Fe$_{9}$ZrHf$_{2}$ (space group R-3m), point defect Nb$_{Zr}$, on 1 of 4 sublattice sites by r²SCAN → DOS within ~0.4 eV of E$_{F}$ 0.517 states/eV per atom, spin polarization ratio near the Fermi energy -16.18 %, cell spin magnetic moment 72.4 Bohr magnetons, largest atomic spin magnetic moment 2.617 Bohr magnetons
Sc$_{4}$NS (space group C2/m), point defect P$_{S}$, on 1 of 6 sublattice sites by LDA → DOS within ~0.4 eV of E$_{F}$ 0.695 states/eV per atom
Sr4SiGe3 (space group Pmm2), Zn substituting for Ge (site 3 of 3), 1 in 12 by r²SCAN → DOS within ~0.4 eV of E$_{F}$ 0.310 states/eV per atom
Zn$_{4}$MgS$_{4}$Se (space group Imm2), point defect Ga$_{Mg}$, on 1 of 5 sublattice sites by GGA-PBEsol (remark: doubtful: the moment doesn't fit the electron count, so bands are partly filled on this k-mesh) → cell spin magnetic moment 0.778 Bohr magnetons, largest atomic spin magnetic moment 0.187 Bohr magnetons
NiPdFeMn (space group P3m1) by MACE-MPA-0 (machine-learned potential) → stiffness matrix element C44 50.45 GPa, Poisson's ratio (Voigt–Reuss–Hill average) 0.299
Zn$_{4}$Cu$_{4}$Au (space group I4/mmm) by GGA-PBEsol → DOS within ~0.4 eV of E$_{F}$ 0.274 states/eV per atom
AlGaIn3Sb5 (space group Imm2, No. 44), neutral vacant indium site (site 2 of 3), 30 atoms per supercell by r²SCAN → mean radial displacement of the defect's first coordination shell (positive outward) -0.340 Å, largest atomic shift in the host crystal 0.406 Å
PbLi$_{2}$GeS$_{3}$Se (space group Cm), neutral point defect Ge$_{Pb}$, 32-atom supercell by HSE06 → calculated max. energy gap near E$_{F}$ 2.604 eV, calculated ε(lowest unoccupied) − ε(highest occupied) 2.604 eV
Sr2AgZn (space group P4/mmm), (110) surface, 8.2 Å film by r²SCAN → average nearest-neighbour interatomic distance 3.286 Å, height difference between the highest and lowest nuclei in the film 5.546 Å, shortest interatomic distance 3.203 Å
VSCl (space group C2/m), ultrathin sheet, layer count 2 by optPBE-vdW → largest atomic spin magnetic moment 1.871 Bohr magnetons
La$_{4}$CaN$_{4}$ (space group I4/m) by PET-OMat-S (machine-learned potential) → bulk modulus B$_{0}$ 73 GPa
CdPb$_{4}$S$_{5}$ (space group Immm) by r²SCAN → a-axis length 4.116 Å, cell parameter along the b axis 5.929 Å, cell parameter along the c axis 20.81 Å
InPt$_{2}$Ti$_{2}$ (space group P4/mbm) by HSEsol → DOS within ~0.2 eV of E$_{F}$ 0.367 states/eV per atom
ZnHg$_{2}$MgSe$_{4}$ (space group I-42m) by r²SCAN → cell volume per atom 27 Å^3/atom
6R-tantalum(IV) sulfide, point defect Te$_{S}$ (site 1 of 4), on 1 of 16 sublattice sites by rVV10 (remark: doubtful: the cells may differ in a second way, such as a distortion that only some of them made, so their differences needn't come from the stated change) → energy of substitution 1.4 eV
Co$_{4}$Mn (110) surface (space group I4/m), slab thickness = 11.6 Å by MEAM (force field) → surface energy γ 2.0 J m-2
K$_{2}$RbH$_{2}$F (space group I4/mmm) by r²SCAN → hole effective mass m$_{h}$* harmonically averaged over directions 1.494 m_0
Al$_{6}$Cu$_{2}$CoRu (11-20) surface (space group P3m1), slab thickness = 8.2 Å by BLYP → calculated electronic band gap 0.0 eV
nickel phosphorus triselenide (space group C2/m), ultrathin sheet, 1-layer-thick film by PET-OMat-S (machine-learned potential) (remark: not the ground state; doubtful: it includes the strain energy of another functional's geometry) → E$_{f}$ -0.1 eV atom⁻¹
TiZrN$_{2}$H$_{2}$ (space group P4mm) by PET-MAD-S 1.6 (machine-learned potential) → cell volume per atom 11 Å^3/atom
NiCo$_{2}$Si$_{3}$ (10-10) surface (space group P-3m1), slab thickness = 13.5 Å by GGA-PBEsol → surface energy γ 1.5 J m-2
Ta2Si (space group I4/mcm), Ge substituting for Ta, 1 in 16 by HSE12s → DOS within ~0.4 eV of E$_{F}$ 0.441 states/eV per atom
BSeS (space group P-1), As substituting for Se, 1 in 12 by r2SCAN+D3(BJ)-ATM (remark: doubtful: it includes the strain energy of another functional's geometry) → energy of substitution 1.0 eV
Co3Pd (space group I4/mmm), (100) surface, 5.4 Å film by r2SCAN+rVV10 → total magnetic moment per atom 1.6 Bohr magnetons per atom